Compound; Space group; Functional; Remark; Result
orthorhombic InScBa2S5; Cmc2_1, No. 36; HSE06; -; "optical permittivity ε_opt 5.29; index of refraction 2.30; birefringence magnitude 0.075; reflectivity below the band gap 0.155; optical polarizability 32.3 Å³ per formula unit"
Rb2PtI6; Fm-3m; r2SCAN and r2SCAN+rVV10; has imaginary modes; "optical permittivity ε_opt 5.37; ionic contribution to the dielectric constant 3.22; index of refraction 2.32; birefringence magnitude 0.000; reflectivity below the band gap 0.158; optical polarizability 49.4 Å³ per formula unit"